DFT results

Q: What does PBEsol on HSE06 geometries give for a gallium–oxygen divacancy (V_Ga–V_O) in IGZO (InGaZnO4) in P2/m, monoclinic (Ga and Zn ordered in rows, charge 0, spin 1/2, on the O site with 2 Ga and 2 Zn at a mean 1.99 Å, about C1 symmetry, nucleus: O with 2 Ga at 1.88 to 2.17 Å and 2 Zn at 1.99 to 2.00 Å, 2.55 Å from the atom with the most spin)?
A: The isotropic ¹⁷O hyperfine constant A_iso is -11.6 MHz, the anisotropic ¹⁷O hyperfine coupling constant b (A∥ = a + 2b) is -12.4 MHz and the ∫(ρ↑ − ρ↓) dV over the atom's Voronoi cell is 0.074 electrons.

Q: What does transition-state theory on ωB97M-V//r²SCAN+rVV10 give for the reaction [CO2]H* + RuO4 → [CO2]ORuO2(OH)* at a full inhibitor layer of HCOOH (bound by HCOOH + OH* → CHO2* + H2O; 1.4 per nm²) on methylated amorphous SiO2 as a model for SiOCH, with 2.8 Si–CH3 nm⁻² and 1.4 OH nm⁻² (supercell area 1.45 nm², p_gas = 10 Pa) (remark: not checked against measurements; one patch of a glass that a learned potential made; the slab may have a lower form; with estimated vibrations)?
A: The Arrhenius Ea of the reaction from the adsorbed state at 250 °C is 1.07 eV, the log10 of the forward rate constant from the adsorbed state (s⁻¹) at 250 °C is 1.6, the common logarithm of the rate coefficient for the reverse process (per second) at 250 °C is -22.2 and the lg of the reactive collision probability at the surface at 250 °C is -9.7.

Q: What does LC-ωPBE-D3(BJ)/SMD//B3LYP-D4 give for the aqueous oxidation of the Si-Si bond of SiH3-SiH3 (a cluster model of silicon) by H2O2 with F⁻ (3 extra waters included explicitly, relative to the preassociated etchant at 1 M, multistep oxidation path) (remark: this method missed its lab check)?
A: The ΔG‡(25 °C, largest rise from reactants or any earlier minimum) is 124.9 kJ mol⁻¹ and the lg(k/s⁻¹) per bond from Eyring theory at 25 °C and c(preassociated etchant) = 1 mol/L is -9.1.

Q: What does PBEsol ΔSCF on r²SCAN+rVV10 geometries give for a surface Hf atom (bonded to 6 O, and to N of the adsorbate; 1.9 Å below the adsorbate-free surface's top heavy atom) beside intact adsorbed aniline on monoclinic HfO2(-111) hydroxylated to 2.3 bridged and 2.3 terminal OH groups/nm² (adsorbate coverage of 0.76 per nm²) (remark: its lab check passed, but had no case like this; less sure for a transition metal in a compound)?
A: The Hf 4f7/2 core-level shift with respect to the substrate line is -0.28 eV.

Q: What does LDA on rescaled PBEsol geometries give for the step along [0001] on the (10-10) surface of Ru in P63/mmc (unreconstructed, terrace ending in a close pair of planes, one layer high, from the vicinal (6-1-50) surface with terraces 14.8 Å wide, lowest-energy edge termination in PBEsol, whose least coordinated atom is Ru with 7 neighbours) (remark: such dipoles came out smaller than the few measured ones)?
A: The step-induced dipole moment μ per edge repeat (μ > 0 lowers the work function) is 0.225 D.

Q: What does r2SCAN meta-GGA give for cleavage on the (0001) plane of silicon nitride (Si3N4) in P63/m, hexagonal (β-Si3N4 structure, cleaved at an interlayer spacing of 1.45 Å, each surface terminated by both Si and N)?
A: The tensile stress across the cleavage plane when rigidly opened by 0.15 Å is 38.4 GPa, the tensile stress across the cleavage plane when rigidly opened by 0.3 Å is 56.5 GPa, the tensile stress across the cleavage plane when rigidly opened by 0.45 Å is 62.2 GPa, the tensile stress across the cleavage plane when rigidly opened by 0.6 Å is 60.7 GPa, the tensile stress across the cleavage plane when rigidly opened by 0.8 Å is 52.9 GPa and the tensile stress across the cleavage plane when rigidly opened by 1.05 Å is 40.3 GPa.

Q: What does rev-vdW-DF2 give for an ordered monolayer of the alkyne C14H26 (Si-H* + R-C≡CH → Si-CH=CHR*, R = dodecyl) on H/Si(111) (1 ML, on-top sites) (surface density 5.21 molecules per nm², 2 in each cell) (remark: not checked against measurements)?
A: The reaction energy per molecule relative to the uncoated surface and gas-phase molecules (negative = favorable) is -2.44 eV and the SAM formation energy per area vs the unfunctionalized surface and gas-phase precursor (favorable when negative) is -12.7 eV/nm².

Task: estimate the HSE06 hybrid DFT result for oxygen interstitial close to the amorphous HfO2/amorphous InGaZnO4 interface (0.5 Å into the amorphous HfO2 from interface 1, bonded to 1 Hf + 1 O + 1 Zn at charge 0, bonded to 1 Hf + 1 In + 1 Zn at charge -2, Fermi level at the VBM of amorphous InGaZnO4, against O2 molecules) (remark: one site in one model; includes a wider rearrangement of the stack; not converged with the cell's size; its depth differs with its charge; not checked against measurements).
Answer: ΔEf, charge state -2 4.49 eV

Task: estimate the ωB97M-V//ωB97X-D3(BJ) result for the gas-phase dissociation BCl2(NH3)⁻ (in loosely held pieces) → BCl(NH3)⁻ (as loosely held pieces) + Cl (remark: not checked against measurements).
Answer: 0 K dissociation energy 4.94 eV

Q: What does r²SCAN+rVV10 give for NH3 on the clean bixbyite In2O3(111) surface (molecular adsorbate, areal density 0.56 nm⁻²)?
A: The surface distortion energy is 0.10 eV, the adsorbate deformation energy is 0.01 eV, the interaction energy of the deformed adsorbate and surface is -1.21 eV, the non-local van der Waals contribution to the adsorption energy is -0.13 eV, the change in vibrational zero-point energy (ZPE) due to adsorption is 0.10 eV and the highest-frequency harmonic mode of the adsorbate is 3585 cm^-1.

Q: What does HSE06 hybrid DFT give for an O vacancy with added 2 H near the interface of orthorhombic Hf0.5Zr0.5O2(100) on amorphous SiO2 (in o-Hf0.5Zr0.5O2, 0.3 Å away from interface 1) (remark: one site in one model; this method missed its lab check)?
A: The Et − EV (+2/0, o-Hf0.5Zr0.5O2) is 3.89 eV and the Et − EV (0/-2, o-Hf0.5Zr0.5O2) is 4.97 eV.

Q: What does harmonic transition-state theory on rev-vdW-DF2 give for Al(CH3)3Cl(a) + Rh(CO)2(a) → Al(CH3)2Cl(a) + Rh(CH3)(CO)2(a) on a Rh(111) surface (remark: this method missed its lab check on barriers; a pose with a barely broken bond is lower; the barrier may be too low, as DFT didn't follow the whole path; only an estimate, as no saddle converged)?
A: The log10 of the forward rate coefficient in s⁻¹ per surface site at 200 °C, for unit coverages of the reactants is 10.3, the log10 of the forward rate coefficient in s⁻¹ per surface site at 300 °C, for unit coverages of the reactants is 10.7 and the log10 of the forward rate coefficient in s⁻¹ per surface site at 400 °C, for unit coverages of the reactants is 11.0.